According to MACE-MPA-0 (machine-learned potential), Ga on the Ag site in chalcopyrite silver aluminium selenide (substitution level 1/8) has a substitution energy E_sub of 0.77 eV.
At the vdW-DF2 level, Sc3CAs (Cmcm) shows a theoretical band gap of 0.00 eV.
At the HSE level, La2PoH4 (R-3m) shows a theoretical widest band gap in the vicinity of the Fermi level of 2.154 eV and a theoretical energy gap between occupied and unoccupied states of 2.154 eV.
At the r²SCAN level, the (100) surface of ordered W0.75Mo0.25 (P4/nmm) (t_film = 6.3 Å) shows an E_vac − E_F of 4.00 eV.
According to HSE, the (110) surface of MgPtIn (F-43m) (11.1 Å film) has a theoretical band gap of 0.00 eV.
According to r²SCAN, the (110) surface of Sc4FeZn3 (P4/mmm) (t_film = 9.1 Å) has a near-Fermi-level density of states (DOS, window half-width ≈ 0.2 eV) of 0.811 states/eV per atom, an electron spin polarization in an energy window around E_F of -25.09 % and a highest spin moment of any atom of 2.826 μB.
According to HISS, Sb on the Sn site in CdZnSnSe4 (I-4) (substitution level 1/5) has a theoretical widest band gap in the vicinity of the Fermi level of 1.115 eV, a theoretical energy gap between occupied and unoccupied states of 0.598 eV, a total magnetization of the cell of 1 μB and a highest spin moment of any atom of 0.145 μB.
According to HSE, the (10-10) surface of YNiSn (P-62m) (t_film = 6.2 Å) (remark: doubtful: it includes the strain energy of another functional's geometry) has a γ_surf of 1.46 J/m^2.
At the r²SCAN level, a neutral Sr vacancy (site 1 of 4) in Sr6IrRh (Amm2) (24-atom supercell) shows an average outward displacement of the defect's nearest neighbors of 0.325 Å and a max. displacement of host atoms of 0.354 Å.
According to PET-OMat-S (machine-learned potential), Ba3Ga2 (C2/c) (remark: without LO-TO splitting) has a highest Γ-point phonon frequency of 167 cm-1.
At the r²SCAN level, a neutral O vacancy (next to 2 Ru) in LiBa3Ru2O9 (P-3m1) (30-atom supercell) shows an average outward displacement of the defect's nearest neighbors of 0.170 Å and a max. displacement of host atoms of 0.176 Å.
At the DFT-LDA level, Na on the Ca site in CaYNi2As2 (P-3m1) (substitution level 1/4) shows a near-Fermi-level density of states (DOS, window half-width ≈ 0.4 eV) of 0.606 states/eV per atom.
According to r²SCAN, AgCd2AlS4 (I-42m) has a volume of 23.3 Å³ per atom.
At the r²SCAN level, the (001) surface of LuSn2 (Cmcm) (t_film = 6.4 Å) shows a near-Fermi-level density of states (DOS, window half-width ≈ 0.2 eV) of 0.715 states/eV per atom.
At the BEEF-vdW level, Bi on the Ge site (site 1 of 3) in ZrTiNi2Ge4 (P4mm) (substitution level 1/16) (remark: doubtful: it includes the strain energy of another functional's geometry) shows a substitution energy E_sub of 1.53 eV.
At the HISS level, Sc2Rh4Ag2B (I4/mmm) shows a bulk elastic modulus of 169 GPa.